Computed values

| formula | system | functional | remark | result |
|---|---|---|---|---|
| clean tungsten (110) surface | reaction SiMe2(nOct)(NMe2) → SiMe2(nOct)* + NMe2* (SiMe2(nOct)(NMe2) = (dimethylamino)dimethyl(octyl)silane), 1.48 nm² surface unit cell, gas-phase pressure of 10 Pa | transition-state theory on rev-vdW-DF2//r2SCAN+rVV10 | this method missed its lab check on sticking probabilities; a lower path may exist; crowded by its periodic images; with estimated vibrations | log10 of the net rate per site in s⁻¹ at 150 °C, ignoring competing reactions 3.9; log10 of the net rate per site in s⁻¹ at 250 °C, ignoring competing reactions 4.2; log10 of the net rate per site in s⁻¹ at 350 °C, ignoring competing reactions 4.1; log10 of the net rate per site in s⁻¹ at 450 °C, ignoring competing reactions 2.8 |
| bond-breaking step that turns adsorbed CH3CH(CH2)NC(CH3)N into adsorbed CH3C(N)NCH(CH2)CH2 plus hydrogen adatom on Al/Co-terminated CoAl(110) | - | RPBE//rev-vdW-DF2 | - | forward activation barrier from the adsorbed reactant 1.31 eV |
| Ga-Zn-O in the amorphous phase (Ga:Zn at. ratio 5:1) | O atom (bonded to 3 Ga; 2.94 Å from the defect) at interstitial H (charge +1; as a hydroxyl; nearest metals Ga at 2.4 Å, Zn at 2.4 Å, Ga at 2.6 Å, Ga at 3.1 Å and Ga at 3.2 Å) | r2SCAN meta-GGA | such values missed their lab check; a learned potential made the glass | electric quadrupole coupling constant C_Q of the O-17 nucleus 5.57 MHz; asymmetry parameter η of the electric field gradient tensor 0.28 |
| amorphous-phase InGaZnO4 | H atom (of a hydroxyl; nearest O at 0.978 and 1.97 Å; its O has Zn at 1.96 Å (which has 5 O), Zn at 2.10 Å (4 O), In at 2.25 Å (5 O)) at interstitial H (charge -1; as a hydroxyl; nearest metals Zn at 2.4 Å, In at 2.6 Å, In at 2.6 Å, Zn at 2.8 Å and In at 3.2 Å) | HSE06 on r2SCAN geometries | such values missed their lab check, which had only other elements; a learned potential made the glass; it may ionize in a larger cell; metals trap two of the electrons, and in HSE06 such forms are almost never as stable as charge +1; includes a lasting rearrangement of the glass | electric quadrupole coupling constant C_Q of the ²H nucleus 0.258 MHz; asymmetry parameter η of the electric field gradient tensor 0.06 |